compound  case  functional  remark  ¹⁷O quadrupolar coupling constant C_Q [MHz]  asymmetry parameter η of the electric field gradient tensor
amorphous-phase InGaZnO₄  O atom (bonded to 2 Ga and 1 Zn; 2.67 Å from the defect) at an O vacancy holding one H (charge -1; as H on metal; the missing O was bonded to 1 Ga and 2 Zn; nearest metals Zn at 1.9 Å, Ga at 2.0 Å, Zn at 2.1 Å, Ga at 2.6 Å and Zn at 2.9 Å)  DFT-r2SCAN  such values missed their lab check; a learned potential made the glass; metals trap two of the electrons, and in HSE06 such forms are almost never as stable as charge +1; includes a lasting rearrangement of the glass  4.51  0.63